Computed values

Task: estimate the r²SCAN+rVV10 result for a surface Ti atom (bonded to 5 N, and to Si of the adsorbate; level with the adsorbate-free surface's top heavy atom) beside reacted SiH2Cl2 (split into ClH2Si (on Ti) and Cl (on Ti)) on clean TiN(100) slab (surface concentration Γ = 0.86 nm⁻²) (remark: other products may be lower).
Answer: shortest bond length Ti-N 2.11 Å, longest bond length Ti-N 2.14 Å and bond length Ti-Si (to the adsorbate) 2.63 Å